DFT results

Q: What does RPBE give for GeSiO4 (space group C2) (remark: doubtful: it includes the strain energy of another functional's geometry)?
A: The enthalpy of formation is -1.84 eV/atom.

Q: What does rev-vdW-DF2 give for monoclinic Mo2Sn2S5Se3 (space group Cm)?
A: The enthalpy of formation is -0.46 eV/atom.

Task: estimate the optB86b-vdW result for trigonal GaAlNP (space group P3m1) (remark: doubtful: it includes the strain energy of another functional's geometry).
Answer: enthalpy of formation -0.52 eV/atom

Task: estimate the WC result for monoclinic Ta2PdS6 (space group C2/m) (remark: doubtful: it includes the strain energy of another functional's geometry).
Answer: enthalpy of formation -0.95 eV/atom

Task: estimate the rVV10 result for a 2D sheet of orthorhombic MoSeTe (space group Pnma) (thickness 1 layer).
Answer: enthalpy of formation -0.28 eV/atom

Q: What does DFT-PBE give for monoclinic HfTiSi2 (space group P2_1/m) (remark: doubtful: it includes the strain energy of another functional's geometry)?
A: The enthalpy of formation is -0.79 eV/atom.

Q: What does PET-OMat-S+D3(BJ) (machine-learned potential) give for In2Sc3N5 (space group Immm)?
A: The enthalpy of formation is -1.20 eV/atom.

Task: estimate the SevenNet-0 (machine-learned potential) result for tetragonal Mg2SiGeAs4 (space group I-4).
Answer: enthalpy of formation -0.31 eV/atom

Task: estimate the MACE-MPA-0+D3(BJ) (machine-learned potential) result for monoclinic ZrGeSi4N8 (space group Pm).
Answer: enthalpy of formation -0.97 eV/atom

Q: What does DFT-PBEsol give for trigonal KTlBr2 (space group P-3m1)?
A: The enthalpy of formation is -1.36 eV/atom.

Task: estimate the SevenNet-0+D3(BJ) (machine-learned potential) result for a 2D sheet of monoclinic WMoTe4 (space group Cm) (thickness 1 layer).
Answer: enthalpy of formation -0.12 eV/atom

Q: What does MACE-MPA-0 (machine-learned potential) give for rhombohedral YZnPO (space group R-3m)?
A: The enthalpy of formation is -1.93 eV/atom.

Q: What does PET-OMat-S (machine-learned potential) give for trigonal Au3AgIn (space group P3m1)?
A: The enthalpy of formation is -0.08 eV/atom.

Task: estimate the DFT (LDA) result for NaSbO2 (space group C2/c).
Answer: enthalpy of formation -1.57 eV/atom

Task: estimate the DFT-PBE result for chalcopyrite-type LiPN2.
Answer: enthalpy of formation -0.83 eV/atom

Task: estimate the LAK result for a 2D sheet of trigonal PtS2 (space group P-3m1) (thickness 1 layer) (remark: doubtful: it includes the strain energy of another functional's geometry).
Answer: enthalpy of formation -0.46 eV/atom

Q: What does PET-OMat-S (machine-learned potential) give for cubic CdZn3Se4 (space group P-43m)?
A: The enthalpy of formation is -0.68 eV/atom.

Task: estimate the DFT (LDA) result for Ti3Ta3Al2C4 (space group P3m1) (remark: doubtful: it includes the strain energy of another functional's geometry).
Answer: enthalpy of formation -0.77 eV/atom

Task: estimate the DFT-PBEsol result for orthorhombic Ba2OI2 (space group Ibam) (remark: doubtful: it includes the strain energy of another functional's geometry).
Answer: enthalpy of formation -2.33 eV/atom

Q: What does optB88-vdW give for Hf3S3TeSe2 (space group P31m) (remark: doubtful: it includes the strain energy of another functional's geometry)?
A: The enthalpy of formation is -1.56 eV/atom.

Q: What does DFT (LDA) give for orthorhombic Mo3ReS8 (space group Pmm2) (remark: doubtful: it includes the strain energy of another functional's geometry)?
A: The enthalpy of formation is -0.93 eV/atom.

Q: What does DFT (LDA) give for monoclinic PbGeBr2I2 (space group P2/m) (remark: doubtful: it includes the strain energy of another functional's geometry)?
A: The enthalpy of formation is -0.99 eV/atom.

Q: What does DFT (LDA) give for a 2D sheet of α-GeSe (space group Pnma) (thickness 1 layer)?
A: The enthalpy of formation is -0.10 eV/atom.

Q: What does DFT-PBE give for triclinic Y2TaNbO8 (space group P1)?
A: The enthalpy of formation is -3.12 eV/atom.